harmonic transition-state theory on optB88-vdW//rev-vdW-DF2 gives the reaction Ru(dmbd)(CO)3* → Ru(CH3C(CH)C(CH2)CH3)(CO)3* + H* on Ru(0001) precovered with 5.0 O per nm² (1.59 nm² cell, dmbd: 2,3-dimethylbutadiene) (remark: the same calculation in rev-vdW-DF2 missed its lab check on clean surfaces' barriers; may be too fast, as any rise to the separated fragments isn't counted) a lg(k_fwd/s⁻¹) at 200 °C of 4.4, a lg(k_fwd/s⁻¹) at 300 °C of 6.0, a lg(k_fwd/s⁻¹) at 400 °C of 7.1 and a log10(reaction probability per collision from the gas) at 300 °C, site blocking by the layer ignored of 0.0.

harmonic transition-state theory on RPBE//rev-vdW-DF2 predicts that BHOC(CH3)(CHC(CH3)(O))(ads) → BOC(CH3)(CHC(CH3)(O))(ads) + H(ads) on Ir(111) (remark: no saddle, as the path falls straight to the products) has a lg(k_fwd/s⁻¹) at 200 °C of 9.4, a lg(k_fwd/s⁻¹) at 300 °C of 9.9, a lg(k_fwd/s⁻¹) at 400 °C of 10.2 and a base-10 logarithm of the per-site reverse rate constant in s⁻¹ at 300 °C and unit coverages of 3.3.

harmonic transition-state theory on RPBE//rev-vdW-DF2 gives Co(PF3)2* dissociation into Co(PF3)* and PF3* on the Al/Co-terminated CoAl(110) surface (remark: an earlier saddle may be higher; the saddle is mainly another motion than the bond's breaking) a lg(k_fwd/s⁻¹) at 200 °C of 10.7, a lg(k_fwd/s⁻¹) at 300 °C of 11.0, a lg(k_fwd/s⁻¹) at 400 °C of 11.3 and a base-10 logarithm of the per-site reverse rate constant in s⁻¹ at 300 °C and unit coverages of 7.4.

harmonic transition-state theory on r2SCAN+rVV10//rev-vdW-DF2 gives the elementary step Al(CH3CH(CH2)CH3)I2* → CH3CH(CH2)CH3* + AlI2* on Al3Ta(110) with Al termination (remark: the same calculation in rev-vdW-DF2 missed its lab check on barriers; no saddle was found on the path) a lg(k_fwd/s⁻¹) at 200 °C of 8.1, a lg(k_fwd/s⁻¹) at 300 °C of 9.2, a lg(k_fwd/s⁻¹) at 400 °C of 9.9, a base-10 logarithm of the per-site reverse rate constant in s⁻¹ at 300 °C and unit coverages of 13.1 and a reactive sticking coefficient at 300 °C (log10) of 0.0.

harmonic transition-state theory on RPBE//rev-vdW-DF2 gives the reaction Al(acac)* → Al* + acac* on Al/Sc-terminated Al3Sc(111) (acac: acetylacetonate) (remark: DFT didn't follow the whole path) a lg(k_fwd/s⁻¹) at 200 °C of -6.0, a lg(k_fwd/s⁻¹) at 300 °C of -3.0, a lg(k_fwd/s⁻¹) at 400 °C of -0.8 and a base-10 logarithm of the per-site reverse rate constant in s⁻¹ at 300 °C and unit coverages of 0.7.

harmonic transition-state theory on r2SCAN+rVV10//rev-vdW-DF2 gives the reaction Ti(NH2)F3* → TiF3* + NH2* on N/Ti-terminated TiN(100) (remark: the same calculation in rev-vdW-DF2 missed its lab check on barriers) a lg(k_fwd/s⁻¹) at 200 °C of -7.8, a lg(k_fwd/s⁻¹) at 300 °C of -4.0, a lg(k_fwd/s⁻¹) at 400 °C of -1.4 and a base-10 logarithm of the per-site reverse rate constant in s⁻¹ at 300 °C and unit coverages of 11.0.

harmonic transition-state theory on r2SCAN+rVV10//rev-vdW-DF2 gives the decomposition of chemisorbed or physisorbed AlHF to surface-bound AlF and H on Al/Rh-terminated RhAl(110) (remark: the same calculation in rev-vdW-DF2 missed its lab check on barriers; a bond is so stretched that an adsorbate may be little more than its pieces) a lg(k_fwd/s⁻¹) at 200 °C of 13.0, a lg(k_fwd/s⁻¹) at 300 °C of 13.0 and a lg(k_fwd/s⁻¹) at 400 °C of 13.0.

harmonic transition-state theory on optB88-vdW//rev-vdW-DF2 predicts that the reaction Pt(MeCp)(CH3)3* → Pt(CH3)3* + (MeCp)* on Pt(111) (remark: the same calculation in rev-vdW-DF2 missed its lab check on barriers) has a lg(k_fwd/s⁻¹) at 200 °C of 8.6, a lg(k_fwd/s⁻¹) at 300 °C of 9.3, a lg(k_fwd/s⁻¹) at 400 °C of 9.8, a base-10 logarithm of the per-site reverse rate constant in s⁻¹ at 300 °C and unit coverages of -9.5 and a reactive sticking coefficient at 300 °C (log10) of 0.0.

harmonic transition-state theory on rev-vdW-DF2 predicts that Zn(C2H5)2F(a) + MoF4(a) → Mo(C2H5)F4(a) + Zn(C2H5)F(a) on a Mo(110) surface (remark: this method missed its lab check on barriers; a bond is so stretched that an adsorbate may be little more than its pieces; the barrier may be far too high, as the path may not begin at the reactant's lowest pose; only an estimate, as no saddle converged) has a log10 of the forward rate coefficient in s⁻¹ per surface site at 200 °C, for unit coverages of the reactants of -0.6, a log10 of the forward rate coefficient in s⁻¹ per surface site at 300 °C, for unit coverages of the reactants of 1.6 and a log10 of the forward rate coefficient in s⁻¹ per surface site at 400 °C, for unit coverages of the reactants of 3.1.

harmonic transition-state theory on rev-vdW-DF2 gives breakdown of SiClCH₃ already adsorbed on nickel (111) into CH₃* and SiCl* (remark: this method missed its lab check on barriers) a lg(k_fwd/s⁻¹) at 200 °C of 3.9, a lg(k_fwd/s⁻¹) at 300 °C of 5.4, a lg(k_fwd/s⁻¹) at 400 °C of 6.4 and a base-10 logarithm of the per-site reverse rate constant in s⁻¹ at 300 °C and unit coverages of 6.4.

harmonic transition-state theory on optB88-vdW//rev-vdW-DF2 gives the reaction SiCl3CH2CHCH2* → SiCl2CH2CHCH2* + Cl* on Si-terminated PtSi(011) (axes b < a < c) (remark: the same calculation in rev-vdW-DF2 missed its lab check on barriers) a lg(k_fwd/s⁻¹) at 200 °C of 2.8, a lg(k_fwd/s⁻¹) at 300 °C of 4.6, a lg(k_fwd/s⁻¹) at 400 °C of 5.9, a base-10 logarithm of the per-site reverse rate constant in s⁻¹ at 300 °C and unit coverages of -3.6 and a reactive sticking coefficient at 300 °C (log10) of -0.1.

harmonic transition-state theory on rev-vdW-DF2 predicts that the elementary step SiClI2* → SiI2* + Cl* on Si-terminated MoSi2(10-11) (hexagonal phase) (remark: this method missed its lab check on barriers; the surface itself rearranges) has a lg(k_fwd/s⁻¹) at 200 °C of 7.3, a lg(k_fwd/s⁻¹) at 300 °C of 8.3, a lg(k_fwd/s⁻¹) at 400 °C of 8.9 and a base-10 logarithm of the per-site reverse rate constant in s⁻¹ at 300 °C and unit coverages of 2.0.

harmonic transition-state theory on rev-vdW-DF2 predicts that the reaction CH2CHCH2* → CH2CCH2* + H* on Si-terminated IrSi(011) (axes b < a < c) (remark: this method missed its lab check on barriers) has a lg(k_fwd/s⁻¹) at 200 °C of 0.8, a lg(k_fwd/s⁻¹) at 300 °C of 3.0, a lg(k_fwd/s⁻¹) at 400 °C of 4.5 and a base-10 logarithm of the per-site reverse rate constant in s⁻¹ at 300 °C and unit coverages of 7.2.

harmonic transition-state theory on optB88-vdW//rev-vdW-DF2 predicts that the H-transfer step from adsorbed CCHCHCHC to the Co(0001) surface, CCHCHCHC* → CCHCCHC* + H* (remark: the same calculation in rev-vdW-DF2 missed its lab check on barriers) has a lg(k_fwd/s⁻¹) at 200 °C of 1.5, a lg(k_fwd/s⁻¹) at 300 °C of 3.5, a lg(k_fwd/s⁻¹) at 400 °C of 4.8 and a base-10 logarithm of the per-site reverse rate constant in s⁻¹ at 300 °C and unit coverages of 8.7.

harmonic transition-state theory on r2SCAN+rVV10//rev-vdW-DF2 predicts that H2O* → OH* + H* on the Ni/Si-terminated NiSi(010) surface (lattice parameters b < a < c) (remark: the same calculation in rev-vdW-DF2 missed its lab check on barriers) has a lg(k_fwd/s⁻¹) at 200 °C of 12.9, a lg(k_fwd/s⁻¹) at 300 °C of 12.8, a lg(k_fwd/s⁻¹) at 400 °C of 12.8, a base-10 logarithm of the per-site reverse rate constant in s⁻¹ at 300 °C and unit coverages of 1.3 and a reactive sticking coefficient at 300 °C (log10) of 0.0.

harmonic transition-state theory on rev-vdW-DF2 predicts that the surface reaction CH3N(CH)NH2_ads → CH3NCH_ads + NH2_ads over Rh(111) (remark: this method missed its lab check on barriers) has a lg(k_fwd/s⁻¹) at 200 °C of 11.3, a lg(k_fwd/s⁻¹) at 300 °C of 11.7, a lg(k_fwd/s⁻¹) at 400 °C of 12.0 and a base-10 logarithm of the per-site reverse rate constant in s⁻¹ at 300 °C and unit coverages of -1.0.

harmonic transition-state theory on r2SCAN+rVV10//rev-vdW-DF2 predicts that the reaction Al(CH3CH(CH2)CH3)2(Cp)* → Al(CH3CH(CH2)CH3)(Cp)* + CH3CH(CH2)CH3* on Al-terminated γ-TiAl(110) (remark: the same calculation in rev-vdW-DF2 missed its lab check on barriers; the saddle has no imaginary mode on a rigid slab; the slab's lower magnetic state isn't used) has a lg(k_fwd/s⁻¹) at 200 °C of 12.4, a lg(k_fwd/s⁻¹) at 300 °C of 12.4, a lg(k_fwd/s⁻¹) at 400 °C of 12.4, a base-10 logarithm of the per-site reverse rate constant in s⁻¹ at 300 °C and unit coverages of 6.5 and a reactive sticking coefficient at 300 °C (log10) of -0.1.

harmonic transition-state theory on rev-vdW-DF2 predicts that the splitting of surface-bound SiI into adsorbed iodine and silicon atoms on Cu(111) (remark: this method missed its lab check on barriers; the saddle is mainly another motion than the bond's breaking) has a lg(k_fwd/s⁻¹) at 200 °C of 10.3, a lg(k_fwd/s⁻¹) at 300 °C of 10.7, a lg(k_fwd/s⁻¹) at 400 °C of 10.9 and a base-10 logarithm of the per-site reverse rate constant in s⁻¹ at 300 °C and unit coverages of 7.9.

harmonic transition-state theory on r2SCAN+rVV10//rev-vdW-DF2 gives the elementary step HCHO* → CH2* + O* on the Ru/Si-terminated (110) surface of RuSi in the CsCl structure type (remark: the same calculation in rev-vdW-DF2 missed its lab check on barriers) a lg(k_fwd/s⁻¹) at 200 °C of 4.8, a lg(k_fwd/s⁻¹) at 300 °C of 6.2, a lg(k_fwd/s⁻¹) at 400 °C of 7.3, a base-10 logarithm of the per-site reverse rate constant in s⁻¹ at 300 °C and unit coverages of 0.7 and a reactive sticking coefficient at 300 °C (log10) of -2.5.

harmonic transition-state theory on rev-vdW-DF2 gives the reaction CH3C(CH2)CH2* → tmm* + H* on Al-terminated θ-CuAl2(001) (tmm: trimethylenemethane) (remark: this method missed its lab check on barriers) a lg(k_fwd/s⁻¹) at 200 °C of 3.6, a lg(k_fwd/s⁻¹) at 300 °C of 5.3, a lg(k_fwd/s⁻¹) at 400 °C of 6.6 and a base-10 logarithm of the per-site reverse rate constant in s⁻¹ at 300 °C and unit coverages of 2.7.

harmonic transition-state theory on rev-vdW-DF2 gives the reaction C6H6* → cyclo[CCHCHCHCHCH]* + H* on Si-terminated TiSi(210) (axes b < c < a) (remark: this method missed its lab check on barriers) a lg(k_fwd/s⁻¹) at 200 °C of 1.9, a lg(k_fwd/s⁻¹) at 300 °C of 3.8, a lg(k_fwd/s⁻¹) at 400 °C of 5.2, a base-10 logarithm of the per-site reverse rate constant in s⁻¹ at 300 °C and unit coverages of 5.0 and a reactive sticking coefficient at 300 °C (log10) of -6.2.

harmonic transition-state theory on optB88-vdW//rev-vdW-DF2 predicts that the surface reaction W(CH3)2_ads → W(CH3)_ads + CH3_ads over W(110) (remark: the same calculation in rev-vdW-DF2 missed its lab check on barriers) has a lg(k_fwd/s⁻¹) at 200 °C of 5.5, a lg(k_fwd/s⁻¹) at 300 °C of 6.8, a lg(k_fwd/s⁻¹) at 400 °C of 7.7 and a base-10 logarithm of the per-site reverse rate constant in s⁻¹ at 300 °C and unit coverages of 7.6.

harmonic transition-state theory on rev-vdW-DF2 predicts that the reaction CH3NCH* → CH3N* + CH* on Al-terminated Al3Ti(110) (remark: this method missed its lab check on barriers) has a lg(k_fwd/s⁻¹) at 200 °C of 7.9, a lg(k_fwd/s⁻¹) at 300 °C of 8.9, a lg(k_fwd/s⁻¹) at 400 °C of 9.6 and a base-10 logarithm of the per-site reverse rate constant in s⁻¹ at 300 °C and unit coverages of -0.5.

harmonic transition-state theory on RPBE//rev-vdW-DF2 gives Nb(N(CH3)2)4 → Nb(N(CH3)2)3 + N(CH3)2 (all species adsorbed, NbSi2(10-12), Si termination) a lg(k_fwd/s⁻¹) at 200 °C of 8.4, a lg(k_fwd/s⁻¹) at 300 °C of 9.2, a lg(k_fwd/s⁻¹) at 400 °C of 9.7 and a base-10 logarithm of the per-site reverse rate constant in s⁻¹ at 300 °C and unit coverages of -10.1.